| Formula | Symmetry | System | Theory | Result |
|---|---|---|---|---|
| monoclinic intermetallic AgGaSn | Cm | - | DFT-r2SCAN | modulus of rigidity 18.1 GPa; Young's modulus E 49.8 GPa; transverse contraction ratio 0.38; ρ 7.99 g/cc; bulk modulus 67.3 GPa; AU 1.2 |
| tetragonal intermetallic NbV5Sn2 | P-4m2 | - | DFT-r2SCAN | net spin moment 0.00 Bohr magnetons per atom |
| monoclinic silver indium aluminum telluride AgInAl4Te8 | C2 | - | r2SCAN+rVV10 | Ag 4d PDOS per atom integrated over occupied states 9.9; centroid of the occupied Ag 4d PDOS (E_VBM = 0) -3.45 eV; In 5s PDOS per atom integrated over occupied states 1.1; centroid of the occupied In 5s PDOS (E_VBM = 0) -6.26 eV; In 5p PDOS per atom integrated over occupied states 1.7; Al 3p PDOS per atom integrated over occupied states 1.8 |
| trigonal strontium lanthanum arsenide SrLa2As3 | P-3m1 | - | r2SCAN+rVV10 | La 5d PDOS per atom integrated over occupied states 2.0; La 4f PDOS per atom integrated over occupied states 0.2; centre of gravity of the occupied La 4f states with respect to the Fermi energy -0.68 eV; As 4s PDOS per atom integrated over occupied states 1.6; centre of gravity of the occupied As 4s states with respect to the Fermi energy -9.09 eV; As 4p PDOS per atom integrated over occupied states 4.1 |
| cubic LaSr2SbO6 | Fm-3m | - | DFT-r2SCAN | highest zero-field quadrupole resonance frequency of the O nuclei 0.804 MHz |
| V2MoF8 | C2/m | - | r2SCAN+U | net spin moment 0.00 Bohr magnetons per atom |
| monoclinic strontium titanium ruthenium oxide Sr6TiRu2O12 | C2/m | - | DFT-r2SCAN | elastic constant C44 68.2 GPa; elastic constant C55 67.8 GPa; elastic constant C66 108 GPa; elastic constant C15 -0.2 GPa; elastic constant C25 -0.1 GPa; elastic constant C35 0.2 GPa |
| monoclinic C35H27N3O2 | C2 | - | r2SCAN+rVV10 | effective mass of electrons 11.00 m_0 |
| Li2RuBr6 | P-31m | - | r2SCAN+rVV10 | max. atomic-sphere spin moment ms 1.39 Bohr magnetons |
| orthorhombic intermetallic Mg3AuSn | Pmma | - | DFT-r2SCAN | EFG tensor eigenvalue Vzz for Sn 11.7 ×10²¹ V/m²; Sn quadrupolar asymmetry parameter ηQ 0.05 |
| monoclinic lanthanum hafnium zirconium phosphide La2HfZrP4 | P2/m | - | DFT-r2SCAN | B0 107 GPa |
| rhombohedral intermetallic Sc3Pt4 | R-3 | - | DFT-r2SCAN | ε′(633 nm) -2.5; imaginary permittivity ε″ at 633 nm 19 |
| monoclinic Sr3Cu3P4O16 | C2/c | - | r2SCAN shifted to the HSE06 gap | direct optical absorption onset E_onset at 1 μm⁻¹ 3.79 eV; calculated E_onset − Eg 0.22 eV; direct optical absorption onset E_onset at 10 μm⁻¹ 4.37 eV; direct absorption coefficient at 589 nm 0.00 per μm; photovoltaic efficiency limit of a 0.5 μm film from direct optical transitions 0.2 % |
| tetragonal strontium silver oxide Sr5Ag2O8 | I4/mmm | - | r2SCAN shifted to the HSE06 gap | no(589 nm) 2.44; real part of the refractive index for E ∥ c at 589 nm 1.91 |
| rhombohedral rubidium cerium yttrium selenide Rb4Ce3YSe8 | R-3m | - | r2SCAN+rVV10 | magnetisation μ0M 0.023 T |
| Ba3P2O | Pbam | - | r2SCAN+rVV10 | calculated Eg^dir 0.72 eV |
| tetragonal Al2IrRhFe2Hf2 | P-4m2 | - | DFT-r2SCAN | pressure coefficient of the band gap dE_g/dP 2.8 meV/GPa; calculated V(dE_g/dV) -0.57 eV; calculated derivative of the smallest direct gap with respect to ln V -0.59 eV; bulk modulus 207 GPa |
| rhombohedral strontium calcium rhodium oxide Sr7CaRh2O12 | R32 | - | DFT-r2SCAN | average volume of strontium atoms by Bader partitioning 16.4 Å³; average volume of calcium atoms by Bader partitioning 12.0 Å³; average volume of rhodium atoms by Bader partitioning 10.7 Å³; average volume of oxygen atoms by Bader partitioning 14.1 Å³ |
| TlBr2F | C2/m | - | r2SCAN+rVV10 | V/N 29.3 Å³/atom |
| orthorhombic lead sulfide PbS2 | Pnnm | - | r2SCAN+rVV10 | effective mass of holes in the b direction 0.23 m_0; hole effective mass along the c axis 1.5 m_0; hole effective mass along the a axis 1.7 m_0 |
| cubic aluminum molybdenum fluoride AlMoF6 | Fm-3m | - | DFT-HSE06 | calculated E_gap 4.51 eV |
| Cu9S5 | R-3m | - | DFT-r2SCAN | bare intraband plasma frequency ħω_p 2.20 eV; lowest principal unscreened plasma frequency 1.41 eV; ħω of the lowest plasmon 1.08 eV; energy width of the transparent range above the plasmon 0.00 eV; absorptance averaged over the solar spectrum in the opaque limit 69 %; visible light transmittance of a 10 nm film 49 % |
| monoclinic yttrium platinum germanide Y3Pt4Ge6 | P21/m | - | DFT-r2SCAN | B0 130 GPa |
| Sr2TiO(AsO4)2 | Cc | - | DFT-r2SCAN | average volume of strontium atoms by Bader partitioning 16.6 Å³; average volume of titanium atoms by Bader partitioning 7.0 Å³; average volume of arsenic atoms by Bader partitioning 7.5 Å³; average volume of oxygen atoms by Bader partitioning 14.3 Å³ |
| orthorhombic strontium copper silicide Sr2Cu3Si | Pmm2 | - | DFT-r2SCAN | average volume of strontium atoms by Bader partitioning 20.0 Å³; average volume of copper atoms by Bader partitioning 23.0 Å³; average volume of silicon atoms by Bader partitioning 26.1 Å³ |
| TlCoPaSe3 | Cmcm | - | r2SCAN+rVV10 | ⟨q_Bader⟩(Tl) 0.61 e; ⟨q_Bader⟩(Co) 0.35 e; ⟨q_Bader⟩(Pa) 1.96 e; ⟨q_Bader⟩(Se) -0.97 e |
| orthorhombic intermetallic Ba7Ag2Au2 | Imm2 | - | DFT-r2SCAN | shortest Ba–Ag distance 3.37 Å; shortest Ba–Au distance 3.38 Å |
| tetragonal intermetallic MgZr2Ag | P4mm | - | DFT-r2SCAN | calculated E_gap 0.00 eV |
| tetragonal intermetallic LaHfIr2Zn | I-4m2 | iridium-193 Mössbauer spectra | DFT-r2SCAN | isomer shift at Ir nuclei with respect to a metallic Ir absorber 2.10 mm/s |
| monoclinic copper indium aluminum selenide CuInAl4Se8 | C2 | - | r2SCAN shifted to the HSE06 gap | calculated E_onset − Eg 0.55 eV; direct optical absorption onset E_onset at 10 μm⁻¹ 3.60 eV; direct absorption coefficient at 589 nm 0.48 per μm; photovoltaic efficiency limit of a 0.5 μm film from direct optical transitions 15.1 % |
| KAgCO3 | Pcca | - | DFT-r2SCAN | K 3p PDOS per atom integrated over occupied states 6.0; centroid of the occupied K 3p PDOS (E_VBM = 0) -12.18 eV; Ag 4d PDOS per atom integrated over occupied states 9.8; centroid of the occupied Ag 4d PDOS (E_VBM = 0) -3.08 eV; C 2p PDOS per atom integrated over occupied states 1.4; centroid of the occupied C 2p PDOS (E_VBM = 0) -6.52 eV |
| tetragonal ZrBaSeS2 | P4/mmm | - | r2SCAN+rVV10 | magnitude of the S quadrupole coupling constant 1.59 MHz; highest zero-field quadrupole resonance frequency of the S nuclei 0.869 MHz |